DFT results

Calculations on the reaction [C2H3O2]* + MoCl5 → Cl* + [C2H3O2]MoCl4 at a full inhibitor layer of acetic acid (bound by AcOH + OH* → C2H3O2* + H2O; 0.7 per nm²) on methylated a-SiO$_{2}$ (SiOCH model) with 2.8 Si-CH$_{3}$ and 1.4 OH per nm² (1.45 nm² supercell, gas pressure 10 Pa) with transition-state theory on rev-vdW-DF2//r2SCAN+rVV10 (remark: not checked against measurements; from a constrained structure, not a true saddle; one patch of a glass that a learned potential made; the slab may have a lower form; with estimated vibrations) yield a base-10 logarithm of the per-site net rate in s⁻¹ at 250 °C, assuming no competing reactions of -8.0, a base-10 logarithm of the per-site net rate in s⁻¹ at 400 °C, assuming no competing reactions of -6.5 and a base-10 logarithm of the per-site net rate in s⁻¹ at 550 °C, assuming no competing reactions of -5.4. Calculations on a free pair of neutral tellurium and lead atoms (lowest-energy electronic solution found, vs. two non-interacting atoms) with scalar-relativistic ωB97M-V (remark: not checked against measurements; lacks spin-orbit coupling, which matters here) yield an interaction potential at an internuclear distance of 2 Å of 2.033 eV, an interaction potential at an internuclear distance of 2.2 Å of -1.790 eV and an interaction potential at an internuclear distance of 2.4 Å of -3.262 eV. With HSE06 on r2SCAN+rVV10 geometries, we obtain for the antipolar Pbca phase of Hf$_{0.5}$Zr$_{0.5}$O$_{2}$ with Gd substituted on 6.25% of the cation sites and 1.56% of the O sites vacant for charge compensation (epitaxial constraint: polar phase (001), biaxial strain 0%, orientation of lowest energy for this phase, 1 SQS, Hf$_{15}$Zr$_{15}$Gd$_{2}$O$_{63}$) (remark: not checked against measurements; 4f levels left out) a highest occupied level relative to that of the polar Pca2_1 film, aligned at the anions of -0.08 eV and a ΔE$_{C}$ relative to the polar Pca21 film (aligned at the anions) of 0.06 eV. With transition-state theory on rev-vdW-DF2//r2SCAN+rVV10, we obtain for the reaction Mo(PhEt)2 → Mo(PhEt)* + PhEt* (Mo(PhEt)2 = bis(ethylbenzene)molybdenum) at a full inhibitor layer of acetylacetone (enol) (bound by Hacac → C5H7O2* + ½ H2; 3.3 per nm²) on bare Mo(110) surface (1.54 nm² supercell, gas pressure 10 Pa) (remark: not checked against measurements; a structure isn't fully relaxed; from a constrained structure, not a true saddle; its electronic state is in doubt; the final products' energy is unknown; the inhibitors move aside, over an unknown barrier; with estimated vibrations) a base-10 logarithm of the per-site net rate in s⁻¹ at 150 °C, assuming no competing reactions of -99.4, a base-10 logarithm of the per-site net rate in s⁻¹ at 250 °C, assuming no competing reactions of -80.6 and a base-10 logarithm of the per-site net rate in s⁻¹ at 350 °C, assuming no competing reactions of -67.8. Calculations on PtCd (P4/mmm) (relaxed using the r2SCAN functional) with LAK yield a v$_{F}$ (Fermi-surface average) of 12.5 ×10⁵ m/s. With LDA, we obtain for Y-doped wurtzite Al$_{0.75}$Sc$_{0.25}$N with Y on 4.17% of cation sites (unstressed single-domain crystal, disorder represented by a single Al$_{34}$Sc$_{12}$Y$_{2}$N$_{48}$ quasirandom cell) (remark: the same calculation in r2SCAN+rVV10 missed its lab check) a d$_{33}$ of 20.7 pm/V, a d$_{31}$ of -7.7 pm/V, a d$_{15}$ of -3.3 pm/V and a d$_{33}$,f of a substrate-clamped film along the c axis of 11.24 pm/V. With r2SCAN, we obtain for the iodine interstitial (I$_{\mathrm{i}}$) in Rh (elemental rhodium) (Fm$\bar{3}$m) (another low site, I takes a site of Rh and pushes that atom out, I next to 9 Rh, host Rh displaced off the lattice sites, 0.56 Å from the nearest ideal Rh site) a net Bader charge of iodine of 0.37 e and an I Bader volume of 16.0 Å^3. Calculations on dissociative electron attachment to gas-phase CHF$_{2}$CHF yielding CHF$_{2}$CF⁻ + H (parent molecule: 1,2,2-trifluoroethyl radical) with CCSD(T)//ωB97X-D3(BJ) (remark: not checked against measurements) yield a reaction threshold energy from thermochemistry at 0 K of 2.58 eV. Calculations on TaPd$_{2}$ (Immm) with PBEsol (remark: not checked against measurements) yield a specific Sharvin conductance, (111) plane of 0.935 ×10¹⁵ S/m² and a ballistic conductance per area, mean over all planes of 0.820 ×10¹⁵ S/m². Calculations on the exchange reaction TaI$_{5}$(g) + Al(CH$_{3}$)$_{3}$(g) → Ta(CH$_{3}$)I$_{4}$(g) + Al(CH$_{3}$)$_{2}$I(g) with PW6B95-D3(BJ)//ωB97X-D3(BJ) (remark: not checked against measurements) yield an enthalpy of reaction at 298 K of -25.7 kJ mol⁻¹. With optB88-vdW//rev-vdW-DF2, we obtain for SiH$_{3}$SiH$_{2}$ on acac-precovered Ir(111) (3.1 acac/nm²) (1.61 nm² cell, acac: acetylacetonate) (remark: the same calculation in rev-vdW-DF2 missed its lab check on clean surfaces; the layer rearranges into a higher form than its reference, and a lower one may exist; the layer has a lower arrangement that the search missed; the search may have missed a lower arrangement of the layer) a formation energy relative to SiH$_{4}$(g) and H$_{2}$(g) of -1.12 eV. With r2SCAN ΔSCF on r2SCAN+rVV10 geometries, we obtain for a surface Al atom (bonded to 6 Ru and 3 Al, and to Cl of the adsorbate; level with the adsorbate-free surface's top heavy atom) beside reacted HCl (split into Cl (on Al and Ru) and H (on Ru)) on bare RuAl(110) (coverage 1.00 per nm²) (remark: its lab check passed, but had no case like this; its calibration, in a metal, may not carry over; other products may be lower) a binding energy of the Al 2p3/2 photoemission line (zero at the Fermi level, calibrated using one measured line) of 72.29 eV. With r2SCAN with semicore states, we obtain for an O atom (bonded to 1 Ga and 2 Zn at 1.85 to 2.00 Å) in amorphous In-Ga-Zn-O (In:Ga:Zn = 2:2:1) (undefected host, quenched structure no. 7) (remark: such values missed their lab check; a learned potential made the glass) a C_Q(¹⁷O) of 3.38 MHz. Calculations on the shifted (110) APB in InSb (indium monoantimonide) (F$\bar{4}$3m) (after in-plane rigid-body translation from the ideal structure, repeat period 30 Å) with HSE06 on r2SCAN geometries (remark: not checked against measurements; the cell has little or no gap; a shift away from the gap comes only from the repetition) yield a theoretical narrowing of the energy gap E$_{g}$ of 0.043 eV, a ΔE$_{v}$ relative to the perfect crystal of 0.118 eV and a conduction band offset relative to the perfect crystal (positive upward) of 0.075 eV. Calculations on gaseous CH3CCHC(O)CH3 with ωB97M-V//ωB97X-D3(BJ) (remark: not checked against measurements) yield an adiabatic ionization energy of 7.38 eV. Calculations on La,Al-codoped polar orthorhombic (Pca2_1) Hf$_{0.5}$Zr$_{0.5}$O$_{2}$ with La on 3.12% and Al on 3.12% of the cation sites and compensating vacancies on 1.56% of the O sites (σ = 0, Hf$_{15}$Zr$_{15}$LaAlO$_{63}$ SQS (one configuration), lowest path found for P reversal of 32 f.u., no constraint on the path) with HSE06 on r2SCAN+rVV10 geometries (remark: not checked against measurements) yield an activation barrier for ferroelectric switching of 25.3 meV per formula unit. Calculations on the reaction Ga(OH)$_{2}$(H$_{2}$O)-PH$_{2}$ + CH3COOH (aq, Ga-P cleavage, GaP cluster model) (3 additional explicit water molecules, 1 M etchant, alternative to the lowest pathway found, incoming group binds to the metal first) with ωB97M-V/SMD//B3LYP-D4 (remark: this method missed its lab check; the metal has fewer neighbors than in many solids, so may react far more easily than its film; the metal may hold too few waters; ωB97M-V's barriers on metals are below measured ones) yield an activation free energy at 25 °C (largest rise from the reactants or any earlier minimum) of 81.9 kJ mol⁻¹. Calculations on the P21/c monoclinic phase of Hf$_{0.5}$Zr$_{0.5}$O$_{2}$ with Ga dopants on 3.12% of cation sites and Ta co-dopants on 3.12% (fully relaxed Hf$_{15}$Zr$_{15}$GaTaO$_{64}$ supercell, one special quasi-random structure) with PBEsol (remark: not checked against measurements) yield a minimum pseudocubic lattice parameter of 5.103 Å, an intermediate pseudocubic lattice constant of 5.171 Å and a largest pseudocubic lattice parameter of 5.287 Å. With HSE06, we obtain for wurtzite AlN co-doped with In (8.33% of cation sites) and Lu (8.33% of cation sites) (fully relaxed Al$_{40}$In$_{4}$Lu$_{4}$N$_{48}$ supercell, one special quasi-random structure) (remark: the same calculation in r2SCAN+rVV10 missed its lab check) an ε$_{xx}$^∞ (x ⊥ c) of 4.48 and a high-frequency dielectric constant parallel to the c axis of 4.66. Calculations on gaseous Ir(SiH3)⁻ (doublet, anion of: (silyl)iridium) with ωB97X-D3(BJ) yield a zero-point vibrational energy (ZPVE) of 0.619 eV, a harmonic frequency of the softest vibrational mode of 331 1/cm and an ω$_{max}$ (harmonic) of 2047 1/cm. With r2SCAN+rVV10, we obtain for Sc-doped wurtzite AlN with Sc on 33.3% of cation sites ((0001) film, ε$_{xx}$ = ε$_{yy}$ = +3%, single SQS cell (Al$_{32}$Sc$_{16}$N$_{48}$)) an average Born dynamical charge of Al transverse to the c axis of 2.65 e, an average cc component of the Born effective charge tensor of Al of 2.87 e, an average Born dynamical charge of Sc transverse to the c axis of 2.98 e, an average cc component of the Born effective charge tensor of Sc of 3.38 e, an average Born dynamical charge of N transverse to the c axis of -2.76 e and an average cc component of the Born effective charge tensor of N of -3.04 e. With r2SCAN, we obtain for an In atom (bonded to 5 O; 3.23 Å from the defect) at interstitial H (charge -1; as H on metal; nearest metals Ga at 1.7 Å, In at 1.8 Å, Zn at 2.7 Å, In at 3.2 Å and In at 3.3 Å) in amorphous In-Ga-Zn-O (In:Ga:Zn = 3:1:1) (remark: such values missed their lab check, which had only other elements; a learned potential made the glass; usually not the lowest form at this charge) a ¹¹⁵In quadrupole coupling C_Q (eQV_zz/h) of -267 MHz and an EFG asymmetry parameter η of 0.86. With PBEsol ΔSCF on HSE06 geometries, we obtain for an O atom (bonded to 4 Al at 1.78 to 2.11 Å; 5.4 Å into the amorphous Al2O3 from the interface) in a stack of amorphous Al2O3 on bixbyite In2O3(001) (remark: atoms' shifts narrowly missed their lab check; one small model of the interface; includes this model's interface dipole) a core-level O 1s binding-energy shift (relative to the mean line inside the bixbyite In2O3) of 0.92 eV, an initial-state part of the O 1s shift (relative to the mean line inside the bixbyite In2O3) of -0.29 eV and a final-state (screening) part of the O 1s shift (relative to the mean line inside the bixbyite In2O3) of 1.21 eV. Calculations on the reaction O(surface) + 2 HBr(g) → 2 Br(surface) + H2O(g) on initially bare a-InGaZnO$_{4}$ after replacement of 0.9 O/nm² with Br (2 Br per O replaced) (in-plane supercell area: 1.16 nm2) with HSE06//r2SCAN+rVV10 (remark: not checked against measurements; one patch of a glass that a learned potential made) yield an average ΔE of reaction over the coverage range from zero to the present coverage of -3.17 eV.